Q: What does r2SCAN+rVV10 give for a Cl atom (bonded to Ge of the surface; one of 2 alike) of reacted Cl2 (split into 2 × Cl (on Ge)) on H–Ge(100)(2×1) with one Ge–H bond per dimer atom (adsorbed at an areal density of 0.78/nm²) (remark: other products may be lower)?
A: The bond length Cl-Ge (to the surface) is 2.19 Å and the height above the adsorbate-free surface's top heavy atom is 1.4 Å.